Crystal  Case  Functional  Ionisation energy [eV]
tetragonal HfO2(100) surface  film 3.6 angstroms in thickness  r²SCAN  6.5